DFT results

When ScInAl2N4 (No. 12) is calculated with HISS, the theoretical VBM–CBM gap is 3.89 eV.